InGaZnO4 (amorphous), Zn atom (neighbours O at 1.92, 2.07, 2.12 and 2.18 Å; H at 1.97 Å; nearest metal Ga at 3.19 Å; 1.97 Å from the defect) at interstitial H (charge 0; as H on metal; nearest metals Zn at 2.0 Å, Ga at 2.5 Å, Zn at 2.6 Å, Ga at 2.8 Å and Ga at 3.2 Å)
functional: HSE06 on r2SCAN geometries
remark: a learned potential made the glass; the structure isn't a minimum in HSE06; the isotropic part lacks core polarization; this form is never the stable one in HSE06
isotropic ⁶⁷Zn hyperfine coupling: -8.4 MHz
principal ⁶⁷Zn hyperfine value (smallest in size): -1.9 MHz
principal ⁶⁷Zn hyperfine value (middle in size): -10.8 MHz
principal ⁶⁷Zn hyperfine value (largest in size): -12.6 MHz

amorphous Ga-Zn mixed oxide with a molar Ga-to-Zn ratio of 1:5, Zn atom (neighbours O at 1.89, 1.98, 1.99 and 2.04 Å; nearest metal Zn at 2.90 Å; 3.47 Å from the defect) at interstitial H (charge 0; as H on metal; nearest metals Zn at 1.7 Å, Zn at 1.8 Å, Zn at 3.1 Å, Zn at 3.3 Å and Ga at 3.3 Å)
functional: DFT (r2SCAN)
remark: a learned potential made the glass; the structure isn't a minimum in HSE06; the isotropic part lacks core polarization; this form is never the stable one in HSE06
isotropic ⁶⁷Zn hyperfine coupling: -8.9 MHz
principal ⁶⁷Zn hyperfine value (smallest in size): -6.8 MHz
principal ⁶⁷Zn hyperfine value (middle in size): -9.2 MHz
principal ⁶⁷Zn hyperfine value (largest in size): -10.8 MHz